First-principles data

CuFeNi3 (space group P2_1/m, #11) / r²SCAN / calculated electronic band gap: 0.00 eV
CrTiVTe4 (space group Cm) / HSE / calculated electronic band gap: 0.13 eV
C12H20F2GeN2O2 (space group C2/c, #15) / HSE / calculated electronic band gap: 6.22 eV
SScSe (space group P-1, #2) / HSE / calculated electronic band gap: 1.94 eV